Crystal, Space group, Functional, Mean Bader basin volume (Y) [Å³], Mean Bader basin volume (Cu) [Å³], Mean Bader basin volume (Au) [Å³]
AuCu₄Y₅, "P4/mmm, #123", r²SCAN, 16.5, 25.0, 29.9